Simulation summary

4H-silicon carbide, Bi_Si center, 4H polytype, Si(h) site, q = +1, no phonon-carrier scattering, directionally averaged / r2SCAN + T-matrix and Boltzmann transport (remark: this method missed its lab check on dopants that give free carriers; the defect's scattering is probably a little low) / lattice thermal conductivity κ_L (300 K, 1e17 defects/cm³) 421 W/m·K / κ_lat(300 K) at a defect concentration of 1×10¹⁸ cm⁻³ 384 W/m·K / κ_L at 300 K with 1 × 10¹⁹ defects/cm³ 287 W/m·K / phononic thermal conductivity at 300 K with 1 × 10²⁰ defects per cubic centimeter 134 W/m·K
rutile (titanium dioxide), Vac_O–Al_Ti, charge 0, spin 1/2, about C1 symmetry, nucleus: Ti with 6 O at 1.91 to 2.01 Å, 3.54 Å from the atom with the most spin / HSE (remark: hardly checked against measurements for such a metal; the orbital term is left out, and may be large) / anisotropic HFCC b(⁴⁷Ti) in A∥ = A_iso + 2b -0.55 MHz
clean α-Al₂O₃(0001) surface, surface Al atom (bonded to 3 O, and to C of the adsorbate; 0.6 Å above the adsorbate-free surface's top heavy atom) beside reacted ZnMe2 (split into CH3Zn (on O) and CH3 (on Al)), surface coverage 0.73 nm⁻² / PBEsol ΔSCF on r2SCAN+rVV10 geometries (remark: its lab check passed, but had no case like this; other products may be lower) / ΔBE(Al 2p3/2) vs. the substrate peak -1.22 eV
amorphous In-Ga-Zn oxide (In:Ga:Zn = 2:3:1), O atom (of a hydroxyl; neighbours Ga at 1.88 Å (which has 5 O), In at 2.21 Å (6 O); H at 0.971 Å; 0.97 Å from the defect) at interstitial H (charge +1; as a hydroxyl; nearest metals Ga at 2.4 Å, In at 2.4 Å, Zn at 2.5 Å, Ga at 2.6 Å and Ga at 2.9 Å) / r²SCAN (remark: not checked against measurements; a learned potential made the glass; without the cell's charged background, about 0.2 eV higher per unit of positive charge; with the core hole its sign may differ) / initial-state O 1s binding energy relative to the average for oxygen in the defect-free film 0.99 eV / initial-state ΔBE(O 1s) vs. the same atom without the defect 2.02 eV
amorphous Ga-Zn oxide (Ga:Zn = 2:1), O atom (bonded to 2 Ga and 1 Zn; to 1 Ga and 2 Zn without the defect; 2.75 Å from the defect) at interstitial H (charge -1; as H on metal; nearest metals Zn at 1.6 Å, Zn at 1.7 Å, Zn at 2.4 Å, Zn at 2.8 Å and Ga at 3.5 Å) / HSE06 on r2SCAN geometries (remark: such values missed their lab check; a learned potential made the glass; usually not the lowest form at this charge; includes a lasting rearrangement of the glass) / ¹⁷O C_Q 4.91 MHz
exchange reaction NbCl₅(g) + Si₂H₆(g) → NbHCl₄(g) + SiH₃SiH₂Cl(g) / ωB97M-V//ωB97X-D3(BJ) (remark: not checked against measurements) / H(products) − H(reactants) at 298 K 7.8 kJ/mol / Gibbs free energy change for the reaction at 100 °C and 1 bar -3.3 kJ/mol / Gibbs free energy change for the reaction at 200 °C and 1 bar -6.3 kJ/mol / Gibbs free energy change for the reaction at 300 °C and 1 bar -9.2 kJ/mol / Gibbs free energy change for the reaction at 400 °C and 1 bar -12.2 kJ/mol
m-HfO₂(-111) chlorinated to 9.2 Cl per nm², reaction Hf* + 4 Cl* + 2 Htfac(g) → Hf vacancy + HfCl2(tfac)2(g) + 2 HCl(g) (tfac = trifluoroacetylacetonate) at a top Hf atom (originally bonded to 4 O and 3 Cl), 1.31 nm² supercell / RPBE//r2SCAN+rVV10 (remark: r2SCAN+rVV10 missed its lab check on which materials etch; includes the strain of a crowded layer; may include a rearrangement of the surface) / overall reaction energy, normalized per atom removed -2.49 eV
gas-phase ion-pair formation e⁻ + ZnMe(OCH2CF3) → Zn(OCH2CF3)⁻ + CH3⁺ + e⁻ / B2GP-PLYP-D3(BJ)//ωB97X-D3(BJ) (remark: not checked against measurements) / thermodynamic threshold energy at 0 K 10.90 eV
gaseous InCl2(OSiH3), name: dichloro(siloxo)indium / binary-encounter-Bethe (BEB) theory on Hartree-Fock orbitals with an ωB97M-V threshold (remark: not checked against measurements) / total ionization cross section at an incident electron energy of 12 eV 0.193 Å² / total ionization cross section at an incident electron energy of 15 eV 1.61 Å² / total ionization cross section at an incident electron energy of 20 eV 5.08 Å² / total ionization cross section at an incident electron energy of 30 eV 9.75 Å² / total ionization cross section at an incident electron energy of 50 eV 13.7 Å² / total ionization cross section at an incident electron energy of 70 eV 14.6 Å²
amorphous InGaZnO4 of low density (4.75 g/cm³), O atom (bonded to 1 In and 2 Zn; 3.49 Å from the defect) at an O vacancy (charge 0; the missing O was bonded to 1 In and 2 Zn; nearest metals In at 2.0 Å, Zn at 2.2 Å, Zn at 2.6 Å, Ga at 3.1 Å and Ga at 3.3 Å) / r²SCAN (remark: such values missed their lab check; a learned potential made the glass; includes a lasting rearrangement of the glass) / ¹⁷O C_Q 6.09 MHz / EFG asymmetry parameter η 0.10
F-transfer step from adsorbed CH₃F to the Rh(211) surface, CH₃F* → CH₃* + F* / optB88-vdW//rev-vdW-DF2 (remark: the same calculation in rev-vdW-DF2 missed its lab check) / activation energy (E_a) relative to the adsorbed reactant state 1.02 eV / transition-state energy relative to the gas-phase reactant 0.62 eV
silicon (space group Fd-3m, cubic), periodically ordered alloy containing 1 Mg_Si per 16 Si lattice sites, F-43m Si₁₅Mg cell, zero net charge, [111] tensile loading, transverse and shear stresses relaxed / r²SCAN / tensile Cauchy stress σ at a strain of 15% 15.2 GPa / tensile Cauchy stress σ at a strain of 17.5% 15.7 GPa / tensile Cauchy stress σ at a strain of 20% 15.3 GPa
regular O atom near the interface of HfO2/SiO2 on Si(001), 1.0 Å into the amorphous SiO2 from interface 1, the upper (001) face of Si against SiO2, total charge +1, reaction: H in a bond of the channel → H on the interface's O / r²SCAN (remark: one path at one site in one model; the reactants have a lower arrangement; not checked against measurements) / ΔE‡ (forward) 1.26 eV / reaction energy (negative = exothermic) 0.14 eV
cluster of 4 Au atoms on the clean β-Mo₂N(001) surface, lowest-energy structure found, unreacted with the surface / RPBE (remark: the same calculation in r2SCAN+rVV10 missed its lab check; the program warned about an electronic state) / energy required to detach a single atom from the cluster onto the bare surface as an isolated adatom 0.08 eV
otherwise H-covered Ge(110), band of the rock of PH2 bonded to Ge (one mode per cell) at the reacting site after the step PH3(g) → PH2* + H* (at two bonded surface atoms (bare Ge and bare Ge)), 1.4 nm² cell / GGA-PBEsol (remark: the product may have lower forms) / harmonic vibrational frequency 643 cm⁻¹
the gas-phase protolysis SiCl(CH3)3 + HCOOH → Si(CH3)3(OCHO) + HCl / CCSD(T)//ωB97X-D3(BJ) / H(products) − H(reactants) at 298 K 1.9 kJ/mol